Calculations on KLaTi$_{2}$O$_{6}$ [Fm-3m, no. 225] with LDA+U yield a polycrystalline transverse sound velocity of 4.734 km s⁻¹ and a Debye temperature from elastic wave velocities of 693.0 K. Calculations on YSc$_{2}$GaN$_{4}$ [Pmmm, no. 47] with GGA-PBEsol yield a polycrystalline transverse sound velocity of 4.610 km s⁻¹ and a Debye temperature from elastic wave velocities of 673.5 K. Calculations on SrMnIn$_{3}$ [Pm-3m, no. 221] with GGA-PBEsol yield a polycrystalline transverse sound velocity of 2.038 km s⁻¹ and a Debye temperature from elastic wave velocities of 229.1 K. Calculations on Hf$_{3}$W [Immm, no. 71] (at the lattice parameters of Ta$_{3}$W) with GGA-PBEsol yield a polycrystalline transverse sound velocity of 2.045 km s⁻¹ and a Debye temperature from elastic wave velocities of 265.6 K. Calculations on LaFeIrSi$_{2}$ [C2, no. 5] with PET-OMat-S (machine-learned potential) yield a polycrystalline transverse sound velocity of 3.147 km s⁻¹ and a Debye temperature from elastic wave velocities of 402.6 K. With SOGGA11, we obtain for ordered Hg$_{0.75}$Mg$_{0.25}$S [Amm2, no. 38] a polycrystalline transverse sound velocity of 1.841 km s⁻¹ and a Debye temperature from elastic wave velocities of 202.7 K. With GGA-PBEsol, we obtain for RuGe [Pnma, no. 62] a polycrystalline transverse sound velocity of 2.892 km s⁻¹ and a Debye temperature from elastic wave velocities of 395.7 K. With r2SCAN meta-GGA, we obtain for Pd$_{3}$FePt$_{4}$ [P4/mmm, no. 123] a polycrystalline transverse sound velocity of 2.090 km s⁻¹ and a Debye temperature from elastic wave velocities of 285.1 K.